1. GaAl3SbAs3 (R3m): HLE17 directionally averaged hole effective mass (harmonic mean) 0.206 mₑ
2. BaHfP2O8 (P-3m1): SOGGA11 (remark: doubtful) directionally averaged hole effective mass (harmonic mean) 2.760 mₑ
3. triclinic SrCu₂GeS₃Se (P1): PBEsol directionally averaged hole effective mass (harmonic mean) 1.173 mₑ, G_VRH 18.95 GPa, Young's modulus (Voigt–Reuss–Hill average) 49.44 GPa, maximum zone-centre vibrational frequency of the computational cell 391.8 cm^-1, ν_VRH 0.305, vL (polycrystal) 3.842 km/s
4. trigonal HfSn₂S₂Se₄ (P3m1): LDA (remark: doubtful: the gap is so narrow that the bands may be inverted) directionally averaged hole effective mass (harmonic mean) 0.236 mₑ
5. trigonal BaTa₂O₆ (P-31m): mBJ directionally averaged hole effective mass (harmonic mean) 1.305 mₑ
6. orthorhombic B₄Se₄ClF₃ (Amm2): MGGAC directionally averaged hole effective mass (harmonic mean) 0.916 mₑ
7. InGeS3 (P-31m): r2SCAN+rVV10 directionally averaged hole effective mass (harmonic mean) 0.547 mₑ
8. monoclinic CaMg₅Se₆ (Cm): PBEsol (remark: doubtful) directionally averaged hole effective mass (harmonic mean) 0.677 mₑ
9. NaNbO2 (R3m): vdW-DF3-opt2 directionally averaged hole effective mass (harmonic mean) 0.690 mₑ
10. monoclinic Al₄Si₄AsP₃ (Cm): r2SCAN directionally averaged hole effective mass (harmonic mean) 0.284 mₑ, maximum zone-centre vibrational frequency of the computational cell 493.7 cm^-1, formation energy referenced to the P3m1 phases of AlSiP and AlSiAs 0.407 meV per atom
11. hexagonal RaPdO₃ (P6₃mc): r2SCAN+D3(BJ) directionally averaged hole effective mass (harmonic mean) 1.775 mₑ
12. rhombohedral Ag₂CaPbCl₆ (R3): vdW-DF3-opt1 (remark: doubtful) directionally averaged hole effective mass (harmonic mean) 1.385 mₑ
13. monoclinic AuBiO₂ (C2/m): r2SCAN (remark: doubtful) directionally averaged hole effective mass (harmonic mean) 1.571 mₑ
14. ZnHfS2O (Cc): vdW-DF3-opt2 directionally averaged hole effective mass (harmonic mean) 0.554 mₑ
15. cubic HfAuAl (F-43m): PBEsol (remark: doubtful: two programs disagree under PBEsol) directionally averaged hole effective mass (harmonic mean) 0.258 mₑ
16. Li2CdSnSeSTe2 (Cm): r2SCAN-L (remark: doubtful) directionally averaged hole effective mass (harmonic mean) 0.794 mₑ